Formula & Case & Method & Remark & Equilibrium charge state with E$_F$ = E$_{VBM}$ of Si$_{0.75}$Ge$_{0.25}$ [e] & q(E$_F$ = E$_{CBM}$), Si$_{0.75}$Ge$_{0.25}$ [e] \\
\hline
interstitial H near the interface of SiO$_2$ on Si$_{0.75}$Ge$_{0.25}$(001) strained to Si & 0.4 Å into the amorphous SiO2 from interface 1, bonded to 1 Si at charge +1, bonded to 1 Si at charge -1 & TASK & one site in one model; shallow levels aren't counted; includes a wider rearrangement of the stack & 1 & -1 \\